Simulation summary

Within r2SCAN+U, Fe7Si4O16 (P21/c) is found to have a free path beyond which half of the heat is carried at 300 K by the Boltzmann equation in r2SCAN+U of 39.9 nm and a share of the heat-carrying phonons' scattering that is by four-phonon collisions at 300 K by the Boltzmann equation in r2SCAN+U of 5.3 %. monoclinic NiTeO<sub>4</sub> (P2<sub>1</sub>/c) was studied in r2SCAN+U, where its free path beyond which half of the heat is carried at 300 K by the Boltzmann equation in r2SCAN+U equals 56.2 nm and its share of the heat-carrying phonons' scattering that is by four-phonon collisions at 300 K by the Boltzmann equation in r2SCAN+U equals 4.0 %. Within r2SCAN+U, rhombohedral NaMn<sub>3</sub>(CO<sub>3</sub>)<sub>4</sub> (R32) is found to have a free path beyond which half of the heat is carried at 300 K by the Boltzmann equation in r2SCAN+U of 3.4 nm and a share of the heat-carrying phonons' scattering that is by four-phonon collisions at 300 K by the Boltzmann equation in r2SCAN+U of 28.2 %. monoclinic cobalt(IV) oxide (C2/m) was studied in r2SCAN+U, where its free path beyond which half of the heat is carried at 300 K by the Boltzmann equation in r2SCAN+U equals 91.9 nm and its share of the heat-carrying phonons' scattering that is by four-phonon collisions at 300 K by the Boltzmann equation in r2SCAN+U equals 4.0 %. fingerite (Cu<sub>11</sub>V<sub>6</sub>O<sub>26</sub>) was studied in r2SCAN+U, where its free path beyond which half of the heat is carried at 300 K by the Boltzmann equation in r2SCAN+U equals 21.5 nm and its share of the heat-carrying phonons' scattering that is by four-phonon collisions at 300 K by the Boltzmann equation in r2SCAN+U equals 15.7 %. orthorhombic ferrous dititanate (Cmcm) was studied in r2SCAN+U, where its free path beyond which half of the heat is carried at 300 K by the Boltzmann equation in r2SCAN+U equals 54.2 nm and its share of the heat-carrying phonons' scattering that is by four-phonon collisions at 300 K by the Boltzmann equation in r2SCAN+U equals 8.3 %. Within r2SCAN+U, monoclinic LiMn<sub>16</sub>O<sub>32</sub> (Pm) is found to have a free path beyond which half of the heat is carried at 300 K by the Boltzmann equation in r2SCAN+U of 80.1 nm and a share of the heat-carrying phonons' scattering that is by four-phonon collisions at 300 K by the Boltzmann equation in r2SCAN+U of 5.0 %. Within r2SCAN+U, monoclinic Gd<sub>2</sub>MoO<sub>6</sub> is found to have a free path beyond which half of the heat is carried at 300 K by the Boltzmann equation in r2SCAN+U of 25.8 nm, a share of the heat-carrying phonons' scattering that is by four-phonon collisions at 300 K by the Boltzmann equation in r2SCAN+U of 5.0 % and a share of the lattice thermal conductivity in r2SCAN+U at 300 K that is left in grains of 50 nm of 70.3 %. Within r2SCAN+U, triclinic SrZnCr(PO<sub>4</sub>)<sub>2</sub> (P-1) is found to have a free path beyond which half of the heat is carried at 300 K by the Boltzmann equation in r2SCAN+U of 19.0 nm and a share of the heat-carrying phonons' scattering that is by four-phonon collisions at 300 K by the Boltzmann equation in r2SCAN+U of 12.5 %. monoclinic ferric sulphate was studied in r2SCAN+U, where its free path beyond which half of the heat is carried at 300 K by the Boltzmann equation in r2SCAN+U equals 21.2 nm and its share of the heat-carrying phonons' scattering that is by four-phonon collisions at 300 K by the Boltzmann equation in r2SCAN+U equals 27.2 %. Within r2SCAN+U, GdYV2O8 (I-4m2) is found to have a free path beyond which half of the heat is carried at 300 K by the Boltzmann equation in r2SCAN+U of 34.0 nm and a share of the heat-carrying phonons' scattering that is by four-phonon collisions at 300 K by the Boltzmann equation in r2SCAN+U of 6.5 %. Within r2SCAN+U, monoclinic RbCrV<sub>2</sub>O<sub>7</sub> (P2/c) is found to have a free path beyond which half of the heat is carried at 300 K by the Boltzmann equation in r2SCAN+U of 19.2 nm and a share of the heat-carrying phonons' scattering that is by four-phonon collisions at 300 K by the Boltzmann equation in r2SCAN+U of 9.5 %. rhombohedral Na<sub>2</sub>Ti<sub>3</sub>Cl<sub>8</sub> (R-3m) was studied in r2SCAN+U, where its free path beyond which half of the heat is carried at 300 K by the Boltzmann equation in r2SCAN+U equals 13.8 nm and its share of the heat-carrying phonons' scattering that is by four-phonon collisions at 300 K by the Boltzmann equation in r2SCAN+U equals 9.9 %. monoclinic Na<sub>2</sub>MnO<sub>3</sub> (C2/m) was studied in r2SCAN+U, where its free path beyond which half of the heat is carried at 300 K by the Boltzmann equation in r2SCAN+U equals 23.7 nm and its share of the heat-carrying phonons' scattering that is by four-phonon collisions at 300 K by the Boltzmann equation in r2SCAN+U equals 13.5 %. Within r2SCAN+U, Ca2AlCrO5 (Ima2) is found to have a free path beyond which half of the heat is carried at 300 K by the Boltzmann equation in r2SCAN+U of 24.0 nm and a share of the heat-carrying phonons' scattering that is by four-phonon collisions at 300 K by the Boltzmann equation in r2SCAN+U of 13.2 %. Within r2SCAN+U, 9R-barium manganese trioxide (R-3m) is found to have a free path beyond which half of the heat is carried at 300 K by the Boltzmann equation in r2SCAN+U of 37.2 nm and a share of the heat-carrying phonons' scattering that is by four-phonon collisions at 300 K by the Boltzmann equation in r2SCAN+U of 6.0 %. Within r2SCAN+U, orthorhombic dicalcium cuprate (Immm) is found to have a free path beyond which half of the heat is carried at 300 K by the Boltzmann equation in r2SCAN+U of 17.9 nm, a share of the heat-carrying phonons' scattering that is by four-phonon collisions at 300 K by the Boltzmann equation in r2SCAN+U of 8.6 % and a rise in the lattice thermal conductivity in r2SCAN+U at 300 K with one isotope of each element of 1.3 %. Within r2SCAN+U, orthorhombic dilithium nickel tetrafluoride (Imma) is found to have a free path beyond which half of the heat is carried at 300 K by the Boltzmann equation in r2SCAN+U of 22.1 nm, a share of the heat-carrying phonons' scattering that is by four-phonon collisions at 300 K by the Boltzmann equation in r2SCAN+U of 8.7 % and a rise in the lattice thermal conductivity in r2SCAN+U at 300 K with one isotope of each element of 0.8 %. Within r2SCAN+U, Cu3O2(BO3) (P21/c) is found to have a free path beyond which half of the heat is carried at 300 K by the Boltzmann equation in r2SCAN+U of 20.8 nm and a share of the heat-carrying phonons' scattering that is by four-phonon collisions at 300 K by the Boltzmann equation in r2SCAN+U of 11.1 %. Within r2SCAN+U, orthorhombic Ba<sub>4</sub>FeTaO<sub>8</sub> (Cmmm) is found to have a free path beyond which half of the heat is carried at 300 K by the Boltzmann equation in r2SCAN+U of 41.3 nm and a share of the heat-carrying phonons' scattering that is by four-phonon collisions at 300 K by the Boltzmann equation in r2SCAN+U of 7.0 %. Within r2SCAN+U, triclinic Na<sub>2</sub>Cu<sub>5</sub>Si<sub>4</sub>O<sub>14</sub> (P-1) is found to have a free path beyond which half of the heat is carried at 300 K by the Boltzmann equation in r2SCAN+U of 47.3 nm and a share of the heat-carrying phonons' scattering that is by four-phonon collisions at 300 K by the Boltzmann equation in r2SCAN+U of 11.4 %. Within r2SCAN+U, monoclinic SrFeTeO<sub>6</sub> (C2) is found to have a free path beyond which half of the heat is carried at 300 K by the Boltzmann equation in r2SCAN+U of 25.1 nm and a share of the heat-carrying phonons' scattering that is by four-phonon collisions at 300 K by the Boltzmann equation in r2SCAN+U of 4.6 %. Within r2SCAN+U, orthorhombic chromium(III) vanadate (Cmcm) is found to have a free path beyond which half of the heat is carried at 300 K by the Boltzmann equation in r2SCAN+U of 76.6 nm, a share of the heat-carrying phonons' scattering that is by four-phonon collisions at 300 K by the Boltzmann equation in r2SCAN+U of 3.2 % and a share of the lattice thermal conductivity in r2SCAN+U at 300 K that is left in grains of 50 nm of 42 %. Within r2SCAN+U, HgFe2O4 (Fd-3m) is found to have a free path beyond which half of the heat is carried at 300 K by the Boltzmann equation in r2SCAN+U of 7.3 nm, a share of the heat-carrying phonons' scattering that is by four-phonon collisions at 300 K by the Boltzmann equation in r2SCAN+U of 8.8 % and a rise in the lattice thermal conductivity in r2SCAN+U at 300 K with one isotope of each element of 0.3 %.